DFT results

Task: estimate the PBEsol on HSE06 geometries result for a Sn-for-Zr substitution in m-zirconium dioxide (charge -1, spin 1/2, about C1 symmetry, nucleus: Zr with 7 O at 2.07 to 2.27 Å, 3.52 Å from the atom with the most spin) (remark: this charge is never the stable one; the isotropic part lacks core polarization).
Answer: ⁹¹Zr dipolar hyperfine term T (A∥ = a_iso + 2T) 0.57 MHz